DFT results

- YAG (yttrium aluminium garnet), C in an interstitial position (Cᵢ), at the chemical-potential limit giving the lowest formation energy, Δμ(C) = 0 eV (elemental reference): r²SCAN with HSE06 band edges (remark: a lower state may be missing; an unsure finite-size correction; not checked against measurements) E_f(q = +4, E_F = E_VBM) -5.44 eV, E_f(q = +3, E_F = E_VBM) -2.56 eV
- N2H4 adsorbed on bare Rh(111), coverage 1.01 per nm², intact: vdW-DF2 d_min(N_ads-Rh_surf) 2.25 Å
- MoCl₄* → MoCl₃* + Cl* on Mo(111): rev-vdW-DF2 (remark: this method puts whole depositions too far uphill) ΔE of reaction with adsorbates at infinite separation -2.11 eV
- zinc-blende SiGe, Co in an interstitial position (Coᵢ), chemically ordered alloy, most stable configuration at every charge state: HSE (remark: the spin is unsure; not checked against measurements) formation energy change ΔE_form of the defect in charge state 0 for a -1.5% hydrostatic change in cell volume 43 meV, formation energy change ΔE_form of the defect in charge state 0 for a +1.5% hydrostatic change in cell volume -42 meV, change in defect formation energy at -1% strain under uniaxial stress along [110], charge state 0 12 meV, change in defect formation energy at +1% strain under uniaxial stress along [110], charge state 0 -27 meV
- gas-phase dissociation CuCl(thf) → CuCl + THF, thf: tetrahydrofuran: r²SCAN-D4//ωB97X-D3(BJ) (remark: not checked against measurements) bond strength (BDE, 0 K) 1.61 eV
- surface reaction CH₂CHO(ads) + O(ads) → CH₂CO(ads) + OH(ads) on Ir(111): harmonic transition-state theory on RPBE//rev-vdW-DF2 (remark: a lower path, on which other bonds change too, may exist) 200 °C forward rate constant per site at unit coverages, log10(k/s⁻¹) -0.8, 300 °C forward rate constant per site at unit coverages, log10(k/s⁻¹) 1.6, 400 °C forward rate constant per site at unit coverages, log10(k/s⁻¹) 3.3, log10 k_b (s⁻¹ per site, unit coverages) at 300 °C 0.7
- 4H-carborundum, Au incorporated on the Si sublattice (Au_Si), 2b site, CN = 4 (C), d_avg = 1.89 Å: HSE zero-phonon line energy E_ZPL for capture of an electron by the defect with charge 0 1.61 eV, d_FC (electron capture, initial charge state 0) 0.23 eV, mean phonon energy E_ph for capture of an electron by the 0 charge state 85 meV, Huang–Rhys factor S (lower bound, electron capture, q = 0) 2.7, classical barrier for electron capture by multiphonon emission at a center of charge 0 2.11 eV, luminescence peak if a centre of charge 0 captures an electron radiatively 1.38 eV
- aqueous C₅H₁₀NO₄⁺ ion, singlet, protonated at amine N and carboxyl O ×2; ligand, in any protonation state: L-glutamate: B3LYP-D4/C-PCM with no outer waters highest vibrational wavenumber in the harmonic approximation 3690 cm⁻¹
- low-cristobalite SiO₂(101) carrying 4.9 surface-bound NH₂ species per nm², reaction N-H* + HfCl4 → N-HfCl3* + HCl, 1.63 nm² surface unit cell: ωB97M-V//r²SCAN+rVV10 (remark: r2SCAN+rVV10 missed its lab check on barriers; the slab has a lower form; the surface is metastable, as it has a lower form) activation barrier relative to the adsorbed state 1.32 eV, apparent barrier (transition state vs. separated reactants) -0.52 eV
- free-standing wz-AlN(0001) (bulk space group P6_3mc, thickness of 6 cation layers), 2×2 surface unit cell (33 Å²) with 3 each of OH⁻ and H⁺ adsorbed on the positive and negative sides, respectively: r²SCAN+rVV10 (remark: not checked against measurements) mean cation–O bond length for 3-coordinate O on the positively polarized surface 1.90 Å, average Bader charge of O_3c on the P+ surface -1.69 e
- bixbyite In2O3 (Ia-3), Cr on In's site, charge 0, spin 3/2, on the In site with 6 O at a mean 2.18 Å, about S6 symmetry, nucleus: Cr with 6 O at 2.05 Å, part of the defect and with the most spin: HSE (remark: not checked against measurements) chromium-53 nuclear quadrupole coupling constant (NQCC) -3.96 MHz, η_Q 0.00
- gaseous PtS, name: platinum monosulfide: CCSD(T)//ωB97X-D3(BJ) (remark: not checked against measurements) ionisation energy (vertical) 9.33 eV, adiabatic ionisation potential (AIP) 9.33 eV
- gaseous SiBr2I2, name: dibromodiiodosilane: ωB97M-V//ωB97X-D3(BJ) ΔE_relax (cation, neutral geometry → rearranged cation geometry) -0.50 eV, anion relaxation energy (E_relaxed − E_neutral geometry) -1.08 eV
- hydrogenated amorphous silicon carbonitride (SiCN:H) with 39% H (modelled as Si36N22C28H54), reaction Si-N + H2 → Si-H + H-N of one molecule with one Si-N bond, at one 1.77 Å bond picked for a low product, with the attacked Si bonded to 1 H, 1 N and 2 C, and the leaving N to 1 H and 2 Si at angles of 114° and 121° to the bond: r²SCAN+rVV10 (remark: barely checked against measurements; the glass is a bond-switching model; probably about 0.2 eV too low, to judge by coupled cluster on molecules) relative TS energy ΔE_TS (w.r.t. the gas-phase reactant and guest-free glass) 2.16 eV, activation energy E_a from the lowest-energy pre-reaction state at the bond 2.24 eV
- H-capped Ge(110) with H bonded 1:1 to the top-layer Ge atoms, surface Ge atom (bonded to 4 Ge; 2.0 Å below the surface's top heavy atom; one of 12 alike): r²SCAN on r²SCAN+rVV10 geometries Q_Bader of Ge (ground state) 0.00 e, Bader charge on Ge in the core-hole state, including the charge of the hole -0.36 e
- Zr₇P₄ (No. 12), r2SCAN-relaxed structure, b < c < a: r²SCAN + Boltzmann transport with a constant mean free path (remark: not checked against measurements) transverse Lorentz-force magnetoresistance Δρ/ρ (mean over three axes, B × MFP = 100 T nm) 4.1 %, transverse Lorentz-force magnetoresistance Δρ/ρ (mean over three axes, B × MFP = 1000 T nm) 93 %, orbital LMR at B × MFP = 100 T nm (mean of three axes) 2.1 %, orbital LMR at B × MFP = 1000 T nm (mean of three axes) 32 %